Computed values

wurtzite aluminium nitride, N vacancy paired with a Zr substitutional on Al (V_N–Zr_Al), charge -1, spin 1/2, about Cs symmetry, nucleus: Al with 4 N at 1.87 to 1.90 Å, 3.32 Å from the atom with the most spin, mean of 2 alike
functional: HSE06 hybrid DFT
remark: the isotropic part lacks core polarization
isotropic component of the aluminum-27 hyperfine interaction: 7.95 MHz
b(²⁷Al) = (A∥ − A_iso)/2: 0.74 MHz

α-Al2O3 (R-3c), Tc on Al's site, charge +1, spin 3/2, about C3 symmetry, nucleus: Al with 6 O at 1.82 to 2.01 Å, 2.86 Å from the atom with the most spin, mean of 3 alike
functional: HSE06 hybrid DFT
remark: the isotropic part lacks core polarization
isotropic component of the aluminum-27 hyperfine interaction: 5.23 MHz
b(²⁷Al) = (A∥ − A_iso)/2: 0.85 MHz